{"formula": "orthorhombic P2 Sc1 Y2 Zr1", "sg": "#71", "case": "(001) biaxial strain, ε = +1.6%", "xc": "HSE06 hybrid DFT", "theoretical band gap [eV]": 0.00}
{"formula": "tetragonal Ge2 Pb1", "sg": "#141", "case": "same cell size and shape as SnGe₂", "xc": "HSE06 hybrid DFT", "density of states within about 0.2 eV of the Fermi level [states/eV per atom]": 0.073}
{"formula": "monoclinic Au1 Rh1 Ti1", "sg": "#15", "xc": "HISS", "theoretical band gap [eV]": 0.00}
{"formula": "FeCuZn6", "sg": "P4/mmm", "xc": "LDA (VWN)", "remark": "not the ground state", "magnetic moment [μB per atom]": 0.22}
{"formula": "Al2BiSbO8", "sg": "Cmmm", "xc": "DFT (PBEsol)", "formation energy [eV per atom]": -1.99}
{"formula": "hexagonal Ag1 Cu1 Nb1", "sg": "#194", "xc": "RPA@r2SCAN", "energy of mixing from NbCu2 and NbAg2 in the P6/mmm structure [meV/atom]": 28.52}
{"formula": "rhombohedral Ac1 Na1 Se1 Te1", "sg": "#160", "xc": "optB88-vdW", "formation energy [eV per atom]": -1.63}
{"formula": "orthorhombic Nb2 Pd1 Si2", "sg": "#71", "case": "+1.5% [100] uniaxial strain", "xc": "DFT-LDA", "density of states within about 0.2 eV of the Fermi level [states/eV per atom]": 0.329, "energy relative to the unstrained cell [meV/atom]": 2.412, "uniaxial stress, positive in tension [GPa]": 3.518}
{"formula": "Mo3Rh2Pt", "sg": "P4/mmm", "xc": "r2SCAN meta-GGA", "density [g/cm³]": 12.96, "mean distance to the nearest neighbour [Å]": 2.719, "lattice constant a [Å]": 2.719, "lattice constant c [Å]": 11.93, "mean distance from the Mo site to its 12 nearest neighbours [Å]": 2.751}
{"formula": "rhombohedral Al1 As2 Ga4 P3", "sg": "#160", "case": "(101̄0) biaxial strain, ε = -1.5%", "xc": "MACE-MPA-0+D3(BJ) (machine-learned potential)", "energy relative to the unstrained cell [meV/atom]": 4.624, "mean in-plane stress, positive in tension [GPa]": -2.344}
{"formula": "tetragonal Ni1 Rh5", "sg": "#123", "case": "-1% [001] uniaxial strain", "xc": "MACE-MPA-0 (machine-learned potential)", "lowest optical phonon at the zone centre (negative if imaginary) [cm⁻¹]": 96.49}
{"formula": "monoclinic P1 Sb1 Si1 Zn1", "sg": "#9", "case": "(001) biaxial strain, ε = +1.5%", "xc": "r2SCAN meta-GGA", "lowest optical phonon at the zone centre (negative if imaginary) [cm⁻¹]": 77.45}
{"formula": "Mg2SnSiN4", "sg": "I-42m", "case": "at 8 GPa", "xc": "r2SCAN+D3(BJ)", "static dielectric constant": 8.4}
{"formula": "rhombohedral C1 N1 Ta1 Ti1", "sg": "#166", "xc": "HISS+SOC", "theoretical band gap [eV]": 0.00}
{"formula": "trigonal Au1 Y3 Zn2", "sg": "#164", "xc": "r2SCAN meta-GGA", "bulk modulus [GPa]": 75}
{"formula": "cubic Al1 Mo1 Ni1 Ti1", "sg": "#216", "xc": "DFT-LDA", "volume [Å³ per atom]": 13.4}